Within HSE06, InGa2P2Sb [Imm2] ([010] axis strained uniaxially by -1.5%) is found to have a longest Ga–X distance (X = first-shell neighbor) of 2.589 Å and an average transverse strain of 0.359 %.